orthorhombic MoTiGe2Si2 in Amm2
functional: PBEsol
Debye temperature from elastic constants: 589.3 K

KSeO2H in P21/m
functional: HSE06
Debye temperature from elastic constants: 204.9 K